| Crystal | Symmetry | Case | Functional | Remark | Result |
|---|---|---|---|---|---|
| Ag2CoSb | Fm-3m | on the lattice of Ag2CoAl | r²SCAN+rVV10 | doubtful | net moment 0.4 μB/atom |
| ordered Ga₀.₈Al₀.₂Sb | I-4 | - | PET-OMat-S (machine-learned potential) | - | lowest optical phonon at the zone centre (negative if imaginary) 67.47 cm⁻¹ |